Computed values

Calculations on AgInSe₂ [#160] with PET-MAD-S 1.6 (machine-learned potential) yield a formation energy of -0.4 eV/atom. As measured, AgInSe2 (I-42d) has a formation enthalpy of -241.8 kJ/mol.
With r2SCAN+rVV10, we obtain for Zr₃VS₈ [#10] (remark: doubtful: it includes the strain energy of another functional's geometry) a formation energy of -1.6 eV/atom.
With LDA, we obtain for CaSnZr2O6 [Pmm2] (remark: doubtful: it includes the strain energy of another functional's geometry) a formation energy of -3.2 eV/atom.
With MACE-MPA-0 (machine-learned potential), we obtain for Ba₂ZrTiO₆ [#123] a formation energy of -3.3 eV/atom.
With GGA-PBEsol, we obtain for GaInPSb [#160] a formation energy of -0.2 eV/atom.
With RPBE, we obtain for rocksalt GeSe [#225] a formation energy of -0.1 eV/atom. In the lab, GeSe (Pnma) shows a formation enthalpy of -50.3 kJ/mol (298.15 K, fluorine combustion calorimetry).
With SCAN, we obtain for LiInS₂ [#156] (remark: doubtful: it includes the strain energy of another functional's geometry) a formation energy of -1.1 eV/atom.
With PET-MAD-S 1.6 (machine-learned potential), we obtain for RbSr2AsI2 [P-6m2] a formation energy of -1.7 eV/atom.
With GGA-PBEsol, we obtain for Ge₃SSe₂ [#71] (remark: doubtful: it includes the strain energy of another functional's geometry) a formation energy of -0.2 eV/atom.
Calculations on TiSnS₂Se₂ [#156] with GGA-PBE (remark: doubtful: it includes the strain energy of another functional's geometry) yield a formation energy of -0.7 eV/atom.
Calculations on an atomically thin sheet of CdF₂ with LDA yield a formation energy of -2.1 eV/atom.
With MACE-MPA-0 (machine-learned potential), we obtain for Zr4Pt3NiGe4 [R3m] a formation energy of -0.9 eV/atom.